When Ag₄Nb (I4/m) ((001) biaxial strain, ε = -3%) is calculated with r2SCAN, the lowest Γ-point phonon frequency excluding acoustic modes (imaginary reported as negative) is 116.8 1/cm.
We ran HSE06 on LuScB2O6 (R-3) (-0.5% uniaxial strain along [0001]) and found that its lowest Γ-point phonon frequency excluding acoustic modes (imaginary reported as negative) is 137.1 1/cm.
When BaPdF₆ (barium hexafluoropalladate(IV)) (Fm3̄m) is calculated with SevenNet-l3i5 (machine-learned potential), the lowest Γ-point phonon frequency excluding acoustic modes (imaginary reported as negative) is -65.43 1/cm.
When Co2NiCu3Sn6 (R-3) (at 8 GPa) is calculated with r2SCAN, the lowest Γ-point phonon frequency excluding acoustic modes (imaginary reported as negative) is 82.82 1/cm.
When Rb2NaHgF6 (Fm-3m) is calculated with PBEsol, the lowest Γ-point phonon frequency excluding acoustic modes (imaginary reported as negative) is -45.24 1/cm.
When Al₂Ga₃N₂P₃ (I4̄m2) is calculated with PET-MAD-S 1.6 (machine-learned potential), the lowest Γ-point phonon frequency excluding acoustic modes (imaginary reported as negative) is 90.46 1/cm.
When Tl₃NaBr₄ (Cmmm) is calculated with PBEsol, the lowest Γ-point phonon frequency excluding acoustic modes (imaginary reported as negative) is 21.81 1/cm, the average ε∞ is 4.786 and the orientationally averaged refractive index in the long-wavelength limit is 2.188.
We ran PBEsol on Al₃InBa₂ (Cm) and found that its lowest Γ-point phonon frequency excluding acoustic modes (imaginary reported as negative) is 69.83 1/cm.
When Rb2KIrO6 (Fm-3m) is calculated with PBEsol, the lowest Γ-point phonon frequency excluding acoustic modes (imaginary reported as negative) is -51.62 1/cm, the onset of the high-absorption region (α ≥ 10/μm) is 1.345 eV, the optical reflectivity at a wavelength of 589 nm is 64.95 %, the refractive index at 589 nm is 1.452, the optical constant k at λ = 589 nm is 3.249 and the refractive index at 193 nm is 2.682.
We ran PBEsol on NbLaBa₂O₆ (R3̄) ((0001)-plane biaxial strain: +1.6%, cell clamped out of plane) and found that its lowest Γ-point phonon frequency excluding acoustic modes (imaginary reported as negative) is 54.46 1/cm, its average ε∞ is 4.921, its orientationally averaged refractive index in the long-wavelength limit is 2.218 and its double refraction (ne − no) is -0.024.
When InAgCa₂ (Fm3̄m) is calculated with PBEsol, the lowest Γ-point phonon frequency excluding acoustic modes (imaginary reported as negative) is 56.38 1/cm, the λe-ph is 0.436 and the electron mean free path (EMFP) at room temperature is 6.642 nm.
When PbSbTe3 (P21/m) is calculated with rVV10, the lowest Γ-point phonon frequency excluding acoustic modes (imaginary reported as negative) is 29.45 1/cm.
We ran PBEsol on Hf6NiGe2 (P-62m) (+0.5% uniaxial strain along [0001]) and found that its lowest Γ-point phonon frequency excluding acoustic modes (imaginary reported as negative) is 98.76 1/cm.
When Cu₂ZrTi (P4mm) is calculated with MACE-MPA-0 (machine-learned potential), the lowest Γ-point phonon frequency excluding acoustic modes (imaginary reported as negative) is 129.8 1/cm.
We ran HSE06 on Zn₂SnPbTe₄ (C2/m) and found that its lowest Γ-point phonon frequency excluding acoustic modes (imaginary reported as negative) is -53.48 1/cm.
We ran MACE-MPA-0 (machine-learned potential) on Ta2CoAl3 (R-3m) and found that its lowest Γ-point phonon frequency excluding acoustic modes (imaginary reported as negative) is 95.55 1/cm.
When AgLa₂Mg (Fm3̄m) is calculated with PBEsol, the lowest Γ-point phonon frequency excluding acoustic modes (imaginary reported as negative) is 62.23 1/cm.
When LiSeSbS (Pm) (at the lattice parameters of LiSeAsS) is calculated with PBEsol, the lowest Γ-point phonon frequency excluding acoustic modes (imaginary reported as negative) is 88.28 1/cm.
We ran r2SCAN on Nb₂Ca₄Se₉ (P6₃/m) and found that its lowest Γ-point phonon frequency excluding acoustic modes (imaginary reported as negative) is -91.63 1/cm.
When NaAlH₄ (sodium tetrahydroaluminate) (Cmcm) (at the lattice parameters of NaGaH₄) is calculated with PBEsol, the lowest Γ-point phonon frequency excluding acoustic modes (imaginary reported as negative) is 39.12 1/cm, the average ε∞ is 3.026 and the orientationally averaged refractive index in the long-wavelength limit is 1.740.
When NiO₂ (nickel(IV) oxide) (P6₃mc) ((0001) biaxial strain, ε = -0.75%) is calculated with vdW-DF-cx (remark: doubtful: it relaxed to a cell whose proportions differ from the given one's by over 8%), the lowest Γ-point phonon frequency excluding acoustic modes (imaginary reported as negative) is 50.33 1/cm.
We ran PET-MAD-S 1.6 (machine-learned potential) on RaN₂ (C2/c) and found that its lowest Γ-point phonon frequency excluding acoustic modes (imaginary reported as negative) is 25.77 1/cm.
We ran HSE06 on AlLaSi (P6̄m2) (at the lattice parameters of LaAlGe) and found that its lowest Γ-point phonon frequency excluding acoustic modes (imaginary reported as negative) is 85.88 1/cm.
When SnMg₂SiAs₄ (I4̄) is calculated with PET-OMAD-S (machine-learned potential), the lowest Γ-point phonon frequency excluding acoustic modes (imaginary reported as negative) is 58.45 1/cm, the average κL at room temperature is 8.107 W/mK, the lattice contribution to the thermal conductivity normal to the c axis at room temperature is 8.233 W/mK, the κL along the c axis at room temperature is 7.855 W/mK and the κl,avg (300 K, no isotope scattering) is 8.216 W/mK.